Simulation summary

According to MACE-MPA-0 (machine-learned potential), Ti2HfWO8 (P2, No. 3) has a transverse speed of sound in a polycrystal of 2.583 km/s and an elastic Debye temperature of 369.9 K.
According to MACE-MPA-0 (machine-learned potential), AlGa2N3 (Cmc21) has a transverse speed of sound in a polycrystal of 4.507 km/s and an elastic Debye temperature of 661.9 K.
At the PET-MAD-S 1.6 (machine-learned potential) level, InB2N3 (Cmc2_1, No. 36) shows a transverse speed of sound in a polycrystal of 5.505 km/s and an elastic Debye temperature of 904.6 K.
According to r2SCAN meta-GGA, Y2InCu (P4/mmm) has a transverse speed of sound in a polycrystal of 2.386 km/s and an elastic Debye temperature of 274.0 K.
At the PBE+D3(BJ) level, RbCsGeF6 (F-43m, No. 216) shows a transverse speed of sound in a polycrystal of 1.346 km/s and an elastic Debye temperature of 166.6 K.
At the DFT (PBEsol) level, YNbO4 (yttrium niobate) (P2/c, No. 13) shows a transverse speed of sound in a polycrystal of 3.512 km/s and an elastic Debye temperature of 510.5 K.
At the PET-OMat-S (machine-learned potential) level, In3PAs2 (Imm2, No. 44) shows a transverse speed of sound in a polycrystal of 2.331 km/s and an elastic Debye temperature of 252.7 K.
At the PET-OMat-S (machine-learned potential) level, ordered CaTe0.75Se0.25 (Pm-3m, No. 221) shows a transverse speed of sound in a polycrystal of 2.445 km/s and an elastic Debye temperature of 255.7 K.
At the DFT (PBEsol) level, Al2Ga2GeO8 (C2/m, No. 12) shows a transverse speed of sound in a polycrystal of 4.312 km/s and an elastic Debye temperature of 656.2 K.
According to PET-OMat-S (machine-learned potential), AlCu2BSe4 (I-4, No. 82) has a transverse speed of sound in a polycrystal of 2.667 km/s and an elastic Debye temperature of 328.2 K.
At the DFT (PBE) level, ScLaAs2O8 (I-4m2, No. 119) shows a transverse speed of sound in a polycrystal of 2.913 km/s and an elastic Debye temperature of 406.0 K.
According to SevenNet-l3i5 (machine-learned potential), La2ScS3 (Immm) has a transverse speed of sound in a polycrystal of 2.572 km/s and an elastic Debye temperature of 303.2 K.